We ran DFT (r2SCAN) on In at the Σ19 (331)[1-10] symmetric tilt grain boundary in fcc Cu (one solute atom per 1.11 nm²) (remark: only its sign was checked against measurements) and found that its solute-induced change in the work of separation per solute atom in the Rice-Wang model, lowest-energy site on either fracture surface (negative = embrittling) is -0.84 eV and its Δ(2γ_int), solute at its most stable site on either fracture surface is -0.12 J/m^2.

We ran RPBE on bromine at the [1-10] tilt Σ3 (112) symmetric coincidence-site-lattice grain boundary in BCC Mo (area per solute atom of 0.73 nm²) (remark: only its sign in r2SCAN was checked against measurements) and found that its solute-induced change in the work of separation per solute atom in the Rice-Wang model, lowest-energy site on either fracture surface (negative = embrittling) is -5.83 eV.

When Ge in the Σ5 (001) twist grain boundary of FCC Rh (area per solute atom of 0.72 nm²) is calculated with DFT (PBEsol) (remark: only its sign in r2SCAN was checked against measurements), the solute-induced change in the work of separation per solute atom in the Rice-Wang model, lowest-energy site on either fracture surface (negative = embrittling) is -0.61 eV.

We ran DFT (PBEsol) on Zn substituting for Rh at the Σ3 (112)[1-10] symmetric tilt grain boundary in RhAl with the CsCl structure (area per solute atom of 0.87 nm²) (remark: not checked against measurements) and found that its solute-induced change in the work of separation per solute atom in the Rice-Wang model, lowest-energy site on either fracture surface (negative = embrittling) is -1.31 eV.

We ran DFT (r2SCAN) on H at the Σ5 (210)[001] symmetric tilt grain boundary in fcc Ag (one solute atom per 0.75 nm²) (remark: only its sign was checked against measurements) and found that its solute-induced change in the work of separation per solute atom in the Rice-Wang model, lowest-energy site on either fracture surface (negative = embrittling) is -0.41 eV and its Δ(2γ_int), solute at its most stable site on either fracture surface is -0.09 J/m^2.

When interfacial Sn in the Ir(111)/N-TiN(111) coincidence interface (N-terminated TiN) (1 solute per 1.02 nm², 16:13 surface unit cell match, twist angle 13.9°, TiN strain 0.8% and 0.8%) is calculated with DFT (r2SCAN) (remark: this method missed its lab check; an idealized interface, with no sites tried inside the TiN), the free-surface minus interface segregation energy per solute atom (Rice-Wang, negative = embrittling), with the solute on the Ir fracture surface is -1.41 eV and the change in work of separation per unit area (solute on the Ir fracture surface) is -0.22 J/m^2.

We ran r²SCAN+rVV10 on Mg substituting for Co at the coincidence interface of Si-terminated CoSi2(111) with two sheets of graphene (one solute atom per 1.10 nm², matched at 3:7 surface cells, rotated by 10.9°, graphene strained by 0.1% and 0.1%) (remark: the same calculation in r2SCAN missed its lab check; an idealized interface, with no sites tried inside the graphene) and found that its change in Griffith work of interfacial separation per solute atom (Rice-Wang, negative if embrittling), solute on the CoSi2 fracture surface is 0.21 eV and its solute effect on work of separation, ΔW_sep per unit area, solute on the CoSi2 cleavage surface is 0.03 J/m^2.

We ran DFT (r2SCAN) on Sb at the coincidence interface of Mo(110) with TiN(001) (one solute atom per 0.84 nm², matched at 12:10 surface cells, rotated by 26.2°, TiN strained by -1.9% and -4.1%) (remark: this method missed its lab check; an idealized interface, with no sites tried inside the TiN; the fracture surfaces are metastable) and found that its change in Griffith work of interfacial separation per solute atom (Rice-Wang, negative if embrittling), solute on the TiN fracture surface is 0.45 eV and its solute effect on work of separation, ΔW_sep per unit area, solute on the TiN cleavage surface is 0.09 J/m^2.

We ran RPBE on Mg in hcp Ru at the symmetric tilt grain boundary with boundary plane (11-24) and rotation axis [1-100] (area per solute atom of 0.65 nm²) (remark: only its sign in r2SCAN was checked against measurements) and found that its solute-induced change in the work of separation per solute atom in the Rice-Wang model, lowest-energy site on either fracture surface (negative = embrittling) is -1.30 eV.

We ran DFT (r2SCAN) on Mg solute at the Σ9(114)[1-10] STGB in fcc Ir (area per solute atom of 1.25 nm²) (remark: only its sign was checked against measurements; the parted cell's thin grains changed as it relaxed) and found that its Rice-Wang change in work of separation per solute atom, solute left in its as-cleaved position (negative if embrittling) is 0.01 eV and its solute-induced change in work of separation, without solute migration to a more stable surface site is 0.00 J/m^2.

We ran RPBE on silver at the coincidence-lattice interface of molybdenum (110) with the oxygen-terminated (0001) face of α-quartz SiO2 (1 solute per 1.19 nm², 17:6 surface unit cell match, twist angle 4.7°, SiO2 strain -0.9% and -4.3%) (remark: the same calculation in r2SCAN missed its lab check; an idealized interface, with no sites tried inside the SiO2; the partner has distorted; the conductor would break within itself first; the fracture surfaces are metastable; the bare oxygen-rich face may have a lower form) and found that its free-surface minus interface segregation energy per solute atom (Rice-Wang, negative = embrittling), with the solute on the Mo fracture surface is -1.54 eV.

We ran RPBE on interfacial Mg in the Ir(111)/Ta-TaN(0001) coincidence interface (Ta-terminated TaN, WC structure type) (1 solute per 1.02 nm², 16:13 surface unit cell match, twist angle 13.9°, TaN strain 2.7% and 2.7%) (remark: the same calculation in r2SCAN missed its lab check; an idealized interface, with no sites tried inside the TaN; the conductor would break within itself first) and found that its change in Griffith work of interfacial separation per solute atom (Rice-Wang, negative if embrittling), solute on the TaN fracture surface is 0.15 eV.

When nickel at the Mo(110)//bcc Ta(110) coincidence interphase boundary (1 solute per 0.63 nm², 9:8 surface unit cell match, twist angle 19.5°, Ta strain 1.1% and 1.1%) is calculated with DFT (PBEsol) (remark: the same calculation in r2SCAN missed its lab check; an idealized interface, with no sites tried inside the Ta; an atom of the conductor has entered the other material), the free-surface minus interface segregation energy per solute atom (Rice-Wang, negative = embrittling), with the solute on the Ta fracture surface is -0.87 eV.

We ran DFT (PBEsol) on Sn substituting for Al at the Σ3 (111)[1-10] symmetric tilt grain boundary in IrAl with the CsCl structure (area per solute atom of 0.62 nm²) (remark: not checked against measurements; the fracture surfaces are metastable) and found that its solute-induced change in the work of separation per solute atom in the Rice-Wang model, lowest-energy site on either fracture surface (negative = embrittling) is -1.06 eV.

We ran DFT (PBEsol) on W occupying an Al site at the coincidence-site-lattice Σ5 (310)[001] symmetric tilt boundary in θ-CuAl2 (area per solute atom of 0.91 nm²) (remark: not checked against measurements) and found that its Rice-Wang change in work of separation per solute atom, solute left in its as-cleaved position (negative if embrittling) is 1.05 eV.

When Mo substituting for Al at the Σ11 (113)[1-10] symmetric tilt grain boundary in L12 Al3Sc (one solute atom per 1.11 nm²) is calculated with DFT (r2SCAN) (remark: not checked against measurements), the solute-induced change in the work of separation per solute atom in the Rice-Wang model, lowest-energy site on either fracture surface (negative = embrittling) is 0.31 eV, the Δ(2γ_int), solute at its most stable site on either fracture surface is 0.04 J/m^2 and the free-surface segregation energy ΔE_seg^FS in Al3Sc, relative to the solute on a substitutional bulk site, for the most stable site on either fracture surface (negative = segregation favored) is 0.17 eV.